BHOC(CF3)(CHC(CF3)(O))* on Ir(100); r2SCAN+rVV10//rev-vdW-DF2 (remark: the same calculation in rev-vdW-DF2 missed its lab check); formation energy, gas references BH3, H2O, CH4, HF and H2 5.78 eV
atomic Al adsorbed on Al-terminated RuAl(100) precovered with 14.9 Al per nm², 1.07 nm² cell; RPBE//rev-vdW-DF2 (remark: the same calculation in rev-vdW-DF2 missed its lab check on clean surfaces; the layer is metastable); formation energy relative to the Al bulk phase -0.03 eV; shift in adsorption energy vs. the clean surface (positive if weaker) -0.76 eV